Formula	Symmetry	System	Theory	Remark	Result
B-Nb2O5	C2/c	Ni on Nb's site, with the pure elements as reservoirs	rev-vdW-DF2 with HSE06 band edges	not checked against measurements	formation energy with Fermi level in mid gap 8.78 eV; most stable charge with Fermi level in mid gap -1 e
a single Al adatom on Rh(111) under 3% of biaxial compression	-	-	r2SCAN+rVV10	not checked against measurements; the slab's magnetism may be an artefact	hopping diffusion barrier in the easiest direction 0.171 eV
cubic rocksalt (B1) GaN with magnesium and tantalum substituting 16.7% and 8.33% of the cations, respectively	-	stress-free, Ga36Mg8Ta4N48 SQS supercell, one configuration	r2SCAN+rVV10	the same calculation in HSE06 missed its lab check	theoretical band gap (counting any defect levels) 2.2 eV
hexagonal lanthana	-	F–vacancy complex (F_O–V_O), charge -2, spin 3/2, on the O site with 6 La at a mean 2.73 Å and the O site with 4 La at a mean 2.39 Å, about Cs symmetry, nucleus: La with 6 O at 2.41 to 2.86 Å, 3.69 Å from the atom with the most spin	DD-PBE0 on HSE06 geometries	the ground state is unsure	net spin on the atom (in its Voronoi cell) 0.195 electrons
amorphous oxide of Ga and Zn in the atomic ratio 1:5	-	O atom (bonded to 4 Zn; 3.39 Å from the defect) at an O vacancy holding one H (charge -1; as H on metal; the missing O was bonded to 4 Zn; nearest metals Zn at 1.9 Å, Zn at 2.0 Å, Zn at 2.1 Å, Zn at 2.2 Å and Zn at 3.4 Å)	HSE06 on r2SCAN geometries	such values missed their lab check; a learned potential made the glass; it may ionize in a larger cell; metals trap two of the electrons, and in HSE06 such forms are almost never as stable as charge +1; the sign means little, as η is near 1	quadrupole coupling C_Q of ¹⁷O -2.27 MHz
trinickel silicide	Pm-3m	W diffusing by the vacancy mechanism, at a Ni lattice site with a paired Ni vacancy, rich limits bounded by the pure elements or by spontaneously forming vacancies, no competing compounds included	r2SCAN	this method missed its lab check; an upper bound; diffusion in real samples may be far faster	activation energy of diffusion with equilibrium vacancies (Ni-rich) 2.33 eV; activation energy of diffusion with equilibrium vacancies (Si-rich) 1.75 eV
formation of NH2* and H* from NH3* on the Mo(321) slab with Cp preadsorbed at a surface density of 2.4 nm⁻²	-	cell cross-section 1.67 nm^2	RPBE//rev-vdW-DF2	the layer has a lower arrangement that the search missed	activation barrier from the adsorbed reactant 0.77 eV
polar orthorhombic (Pca21) ZrO2 with Mg on 6.25% of the cation sites and compensating vacancies on 3.12% of the O sites	-	(001) film at 0% biaxial strain, one quasi-random Zr30Mg2O62 cell, uniform polarization reversal with the polar and spacer layers swapping roles	HSE06 on r2SCAN+rVV10 geometries	not checked against measurements; the polar phase is strongly distorted	switching barrier 28.9 meV per formula unit